Formula & Space group & System & Method & Remark & Result \\
\hline
Zr4N3 & Cmmm & +2.4% biaxial strain in the (001) plane, other dimensions held & PET-OMAD-S (machine-learned potential) & - & energy relative to the unstrained cell 21.74 meV/atom; mean in-plane stress, positive in tension 10.15 GPa \\
Hf3PtS7Se & P3m1 & - & r2SCAN+D3(BJ) & - & electron effective mass 0.60 electron masses \\
Ni2TeSe3 & C2/m & - & rev-vdW-DF2 & - & density of states within about 0.4 eV of the Fermi level 0.532 states/eV per atom \\
monoclinic HfNb4 & C2/m, #12 & - & HSE06 & - & density of states within about 0.2 eV of the Fermi level 1.074 states/eV per atom \\
rhombohedral Ga3AlN3P & R3m, #160 & -0.5% biaxial strain in the (0001) plane & HSE06 & - & calculated band gap 0.9 eV \\
hexagonal MoSTe & P-6m2, #187 & - & r2SCAN+rVV10 & - & volume 22 Å³ per atom \\
rhombohedral As2S2Se & R-3m, #166 & +0.75% biaxial strain in the (0001) plane & r2SCAN+D3(BJ) & - & hole mass (harmonic mean over directions) 0.453 m_e; energy relative to the unstrained cell 1.039 meV/atom; mean in-plane stress, positive in tension 1.078 GPa \\
monoclinic Ni2V2O7 & C2/c, #15 & - & EV93 & not the ground state & largest spin moment on one atom 1.571 μB \\